Simulation summary

formula	system	theory	remark	¹⁷O quadrupole coupling constant (C_Q) [MHz]
a-InGaZnO (In:Ga:Zn = 2:3:1)	O atom (bonded to 1 In, 2 Ga and 1 Zn at 1.91 to 2.34 Å), quenched sample no. 8, free of defects	LAK on r2SCAN geometries	such values missed their lab check; a learned potential made the glass; the sign means little, as η is near 1	-1.85